Calculated properties

Formula; Space group; System; Functional; Result
gaseous CF3Br⁻; -; doublet, anion of: bromotrifluoromethane; ωB97X-D3(BJ); "distance from central C to ligand F 1.353 Å; interatomic distance d(C-Br) 2.691 Å; angle Br-C-F 112 °; F–C–F interatomic angle 107 °"
gaseous CF2I⁺; -; singlet, cation of: difluoroiodomethyl radical; ωB97X-D3(BJ); "distance from central C to ligand F 1.257 Å; interatomic distance d(C-I) 1.990 Å; F–C–F interatomic angle 114 °; angle F-C-I 123 °"
gaseous CF2Cl2⁺; -; doublet, cation of: dichlorodifluoromethane; ωB97X-D3(BJ); "distance from central C to ligand F 1.289 Å; distance from central C to ligand Cl 1.792 Å; Cl–C–Cl interatomic angle 89 °; angle Cl-C-F 113 °; F–C–F interatomic angle 113 °"
gaseous CF3; -; name: trifluoromethyl radical; ωB97X-D3(BJ); "distance from central C to ligand F 1.320 Å; F–C–F interatomic angle 111 °"
gaseous CF2Cl; -; name: chlorodifluoromethyl radical; ωB97X-D3(BJ); "distance from central C to ligand F 1.322 Å; interatomic distance d(C-Cl) 1.721 Å; angle Cl-C-F 114 °; F–C–F interatomic angle 110 °"
gaseous CF2Br2⁻; -; doublet, anion of: dibromodifluoromethane; ωB97X-D3(BJ); "distance from central C to ligand F 1.338 Å; minimum center–ligand bond length r(C–Br) 2.057 Å; longest C–Br distance from the central atom to a ligand 2.547 Å; Br–C–Br interatomic angle 126 °; smallest Br–C–F valence angle 105 °; maximum bond angle θ(Br-C-F) 107 °"
cubic copper (Cu); Fm3̄m, No. 225; interstitial carbon atom paired with a substitutional fluorine atom on the copper site, supercell with 108 lattice sites; r²SCAN; d(C–F) in the lowest-energy structure found 3.44 Å
gaseous CF3Cl; -; name: chlorotrifluoromethane; ωB97X-D3(BJ); "distance from central C to ligand F 1.329 Å; interatomic distance d(C-Cl) 1.753 Å; angle Cl-C-F 110 °; F–C–F interatomic angle 109 °"
gaseous CFBr2⁺; -; singlet, cation of: dibromofluoromethyl radical; ωB97X-D3(BJ); "interatomic distance d(C-F) 1.269 Å; distance from central C to ligand Br 1.789 Å; Br–C–Br interatomic angle 124 °; angle Br-C-F 118 °"
gaseous CF2ClBr; -; name: bromochlorodifluoromethane; ωB97X-D3(BJ); "distance from central C to ligand F 1.334 Å; interatomic distance d(C-Cl) 1.754 Å; interatomic distance d(C-Br) 1.926 Å; angle Br-C-Cl 111 °; angle Br-C-F 109 °; smallest Cl–C–F valence angle 109 °"
gas-phase MoOF₄···Si(OCH₃)(OSiH₃)₃ reactant complex leading to MoO(OSi(OSiH₃)₃)F₃ + CH₃F; -; "singlet; second reactant: a molecular model of a methoxy group; surface modeled: silica"; ωB97X-D3(BJ); "d(C–F) for the bond formed by the reaction 2.91 Å; C–F Mayer BO (bond made in the reaction) 0.00"
gaseous CF2Cl⁺; -; singlet, cation of: chlorodifluoromethyl radical; ωB97X-D3(BJ); "distance from central C to ligand F 1.250 Å; interatomic distance d(C-Cl) 1.614 Å; angle Cl-C-F 122 °; F–C–F interatomic angle 116 °"
gaseous FCN⁺; -; doublet, cation of: cyanogen fluoride; ωB97X-D3(BJ); "interatomic distance d(C-F) 1.202 Å; interatomic distance d(C-N) 1.215 Å; angle F-C-N 180 °"
gaseous CFBrI2; -; name: bromofluorodiiodomethane; ωB97X-D3(BJ); "interatomic distance d(C-F) 1.349 Å; interatomic distance d(C-Br) 1.922 Å; distance from central C to ligand I 2.124 Å; angle Br-C-F 108 °; angle Br-C-I 110 °; angle F-C-I 109 °"
gaseous CFClBr⁺; -; singlet, cation of: bromochlorofluoromethyl radical; ωB97X-D3(BJ); "interatomic distance d(C-F) 1.267 Å; interatomic distance d(C-Cl) 1.628 Å; interatomic distance d(C-Br) 1.788 Å; angle Br-C-Cl 124 °; angle Br-C-F 118 °; angle Cl-C-F 118 °"